When Lu$_3$Co$_2$Zn (space group #123) is calculated with PBEsol+U, the magnetic moment is 0.09 μ_B/atom.
When Rh$_5$Co (space group #164) is calculated with DFT-PBEsol, the magnetic moment is 0.31 μ_B/atom.
When FeCo3Ge (space group Cmcm) (at 2 GPa) is calculated with DFT-r2SCAN, the magnetic moment is 1.51 μ_B/atom.
When TiCo$_5$Al$_4$ (space group #123) is calculated with DFT-r2SCAN (remark: doubtful), the magnetic moment is 0.04 μ_B/atom.
When V$_2$PdPtGe$_2$ (space group #26) is calculated with DFT-HSE06 (remark: not the ground state), the magnetic moment is 0.68 μ_B/atom.
When SrMnAs$_2$ (space group #139) (under an applied pressure of 1.5 GPa) is calculated with WC, the magnetic moment is 0.00 μ_B/atom.
We ran DFT (LDA) on MnFePtNi (space group #47) and found that its magnetic moment is 0.00 μ_B/atom.
We ran DFT-PBEsol on Zn$_2$SbFe$_3$O$_8$ (space group #166) and found that its magnetic moment is 0.93 μ_B/atom.
We ran TPSS on Co$_2$CuAl$_3$ (space group #156) and found that its magnetic moment is 0.55 μ_B/atom.
We ran rSCAN on Sr$_2$RuAlO$_6$ (space group #225) ((001) in-plane biaxial strain of +2%) (remark: not the ground state) and found that its magnetic moment is 0.30 μ_B/atom.
We ran DFT-PBEsol on Mn$_3$Pt$_4$Ni$_4$ (space group #71) (under biaxial strain of -2.25% in the (001) plane, other dimensions fixed) (remark: not the ground state) and found that its magnetic moment is 0.78 μ_B/atom.
We ran vdW-DF-cx on MnS2 (space group Fmm2) and found that its magnetic moment is 0.34 μ_B/atom.
When Ni$_3$Fe (space group #139) is calculated with r²SCAN+rVV10, the magnetic moment is 1.27 μ_B/atom. Experimentally, Fe0.25Ni0.75 (Pm-3m) has a saturation moment per atom of 1.22 μB (single crystal, 300 K, atomically ordered, volume magnetization).
When ZnGd3O (space group R-3m) (on the lattice of MgGd3O) is calculated with DFT-HSE06, the magnetic moment is 0.00 μ_B/atom.
When NbCo3NiAg (space group Cm) (Cm order with 33% unlike pairs) is calculated with DFT-r2SCAN, the magnetic moment is 0.74 μ_B/atom.
When Mg2ZrCrN4 (space group P2/m) is calculated with DFT-r2SCAN, the magnetic moment is 0.25 μ_B/atom.
When Sc$_2$TiInO$_6$ (space group #146) (under an applied pressure of 2 GPa) is calculated with DFT-PBEsol, the magnetic moment is 0.10 μ_B/atom.
We ran BEEF-vdW on NpAsTe (space group #129) (+1% uniaxial deformation along [001]) and found that its magnetic moment is 1.21 μ_B/atom.
When LaCrCl$_2$F$_4$ (space group #139) (under biaxial strain of +2% in the (001) plane, other dimensions fixed) is calculated with r²SCAN+rVV10, the magnetic moment is 0.38 μ_B/atom.
We ran TM on Co$_3$Cu$_3$Sn$_2$ (space group #47) (+2% uniaxial deformation along [010]) and found that its magnetic moment is 0.39 μ_B/atom.
When Mn$_7$Ga (space group #139) is calculated with AM05+SOC, the magnetic moment is 0.30 μ_B/atom.
We ran MGGAC on WRhCoCu (space group F-43m) (remark: doubtful) and found that its magnetic moment is 0.28 μ_B/atom.
We ran DFT-HSE06 on Sr$_2$CrTaO$_6$ (space group #127) (ferromagnetic order) and found that its magnetic moment is 0.30 μ_B/atom.
We ran BLYP on Mn$_2$SeTe (space group #59) (remark: not the ground state) and found that its magnetic moment is 2.38 μ_B/atom.
When Cs3FeO4 (space group I4/mmm) is calculated with DFT-HSE06, the magnetic moment is 0.62 μ_B/atom.
We ran BEEF-vdW on MgCoAu$_2$B (space group #123) (at the lattice parameters of MgCoCu$_2$B) and found that its magnetic moment is 0.15 μ_B/atom.
We ran DFT-PBEsol on half-Heusler URhSb and found that its magnetic moment is 0.67 μ_B/atom.
We ran r²SCAN+rVV10 on NaLi$_2$CrO$_4$ (space group #121) and found that its magnetic moment is 0.12 μ_B/atom.
We ran LDA (VWN) on FeNiTe (space group P-3m1) and found that its magnetic moment is 0.85 μ_B/atom.
We ran DFT-PBEsol on Co2FeSi (space group Fm-3m) and found that its magnetic moment is 1.30 μ_B/atom. In experiments on it, the saturation moment per atom is 1.5 μB (L2_1 Heusler).
We ran BLYP on BaLaFeBiO$_6$ (space group #8) and found that its magnetic moment is 0.40 μ_B/atom.
We ran SCAN+rVV10 on Sr3PbCu2O6 (space group P1) (C2 order) (remark: doubtful) and found that its magnetic moment is 0.00 μ_B/atom.